Crystal, Symmetry, Method, Magnetic moment [μB per atom]
SrBePH, "P3m1, no. 156", HSE06, 0.0